Computed values

Crystal & Symmetry & Method & Mean density of states in a window of roughly ±0.4 eV centred on E$_{F}$ [states/eV per atom] \\
\hline
Sn$_{6}$C$_{5}$Ge & #156 & revTPSS & 0.157 \\